Calculated properties

- indium gallium phosphide (InGa6P7) (space group I-4m2), (110) plane strained biaxially by +2%, remaining dimensions unchanged: PBEsol me* 0.09 m₀
- ordered ZnIn1.5Al0.5O4 (space group R-3m): PBEsol me* 0.21 m₀
- C12H16CdN2S8 (space group C2/m), -1.6% biaxial strain in the (010) plane: rVV10 me* 1.39 m₀
- urea phase IV (CH4N2O): rVV10 (remark: doubtful) me* 0.94 m₀
- Mg2HgZnS4 (space group R3m): vdW-DF-cx me* 0.17 m₀
- LiCd2GaS4 (space group I-4), +1.5% biaxial strain in the (001) plane: HSE06 me* 0.23 m₀
- magnesium cadmium zinc selenide (Mg3Cd2ZnSe6) (space group P3m1): MGGAC me* 0.23 m₀
- ordered In0.2Ga0.8P0.8Sb0.2 (space group Cm): PBEsol (remark: doubtful) me* 0.07 m₀
- tungsten trioxide (space group Pm-3m), at 10 GPa: r2SCAN (remark: doubtful) me* 0.26 m₀ [lab value: WO3 (P21/c) at ambient pressure: electron mass = 0.9 m_e (298 K, approximate value)]
- In2GaAlN4 (space group Imm2), +2% biaxial strain in the (001) plane, other dimensions held: PBEsol (remark: doubtful: the gap is so narrow that the bands may be inverted) me* 0.10 m₀
- Na2ZnSiSe4 (space group I-4), at 2 GPa: PBEsol me* 0.20 m₀
- C7H4Br2O (space group P21/m): HSE06+D3(BJ) me* 4.86 m₀
- beryllium magnesium selenide (BeMg4Se5) (space group I-4): PBEsol+D3(BJ) me* 0.19 m₀
- C4H5BrClN3 (space group P-1), at 0.5 GPa: HSE06+D3(BJ) (remark: doubtful) me* 3.41 m₀
- cesium cadmium sulfide (Cs2CdS2) (space group Ibam): r2SCAN me* 0.31 m₀
- ordered Cd0.5Zn0.5Te (space group P-4m2), +2% uniaxial deformation along [110]: GLLB-SC me* 0.09 m₀
- Ag2AsInTe4 (space group I-4): PBEsol me* 0.24 m₀
- magnesium bismuth oxide (MgBi2O4) (space group C2/m), at 4.5 GPa: r2SCAN me* 0.72 m₀
- gallium scandium oxide (GaScO3) (space group R3m): r2SCAN me* 0.30 m₀
- ordered Rb1.5K0.5CuAs (space group Pm), lattice fixed to that of Rb3KCu2P2: BEEF-vdW me* 0.28 m₀
- lithium orthoniobate (space group I-42m): HSE06 me* 2.25 m₀
- C4H10N2O2 (space group Pnma), +0.8% biaxial strain in the (100) plane: PBEsol+D3(BJ) me* 2.27 m₀
- CuNbO3 (space group P21/c): HLE16 me* 1.80 m₀
- lead indium oxide (PbIn2O4) (space group Fd-3m): r2SCAN+D3(BJ) me* 1.22 m₀
- C12H8AgN5O3 (space group C2): rVV10 (remark: doubtful) me* 2.65 m₀
- Au2PbSe4Si (space group I222): optB88-vdW (remark: doubtful: it relaxed to a cell whose proportions differ from the given one's by over 8%) me* 0.41 m₀
- As3N5 (space group C2/c), at 15 GPa: r2SCAN me* 0.31 m₀
- C3H6N6O5 (space group P21/c), at 3 GPa: HSE06+D3(BJ) (remark: doubtful) me* 6.88 m₀
- Bi2ClInS4 (space group C2/m): PBEsol me* 0.25 m₀
- NaLa2TlTe4 (space group P2/m): mBJ (remark: doubtful) me* 0.94 m₀
- MgGa2Se2S2 (space group C2): HSE06 me* 0.20 m₀
- Zr3TiO8 (space group I-42m): r2SCAN me* 2.76 m₀